First-principles data

We ran DFT (r2SCAN) on V solute at the Σ7(21-30)[0001] STGB in hcp Ru (substitutional at the most compressed Ru site, one solute per 0.61 nm²) (remark: this method missed its lab check) and found that its E_seg relative to a substitutional site in bulk Ru (negative if bound) is -0.48 eV.